Calculated properties

W3Sn (Pm-3n) / rSCAN / near-Fermi-level density of states (DOS, window half-width ≈ 0.4 eV) 0.503 states/eV per atom